Calculated properties

Calculations on a neutral vacancy on the O sublattice in Lu₅Sn₃O (space group #69) (calculated in a cell of 36 atoms) with SOGGA yield a density of states within about 0.4 eV of the Fermi level of 0.620 states/eV per atom.

Calculations on K₃Na₃As₂PH₃ (space group #146) with HSE06 yield a formation energy of -0.37 eV/atom.